Calculations on B2 RuSc with r2SCAN meta-GGA yield a ρ_calc of 7.45 g/cm³, a ΔE vs. competing phases of -34 meV per atom, an atomization energy per atom of 5.72 eV atom⁻¹ and a DOS at EF of 0.76 per eV per atom. Measurements on it find a density of 7.4 g/cm³ (B2).

With r²SCAN+rVV10, we obtain for the (110) surface of B2 CoAl in Pm-3m a work function φ of 5.05 eV.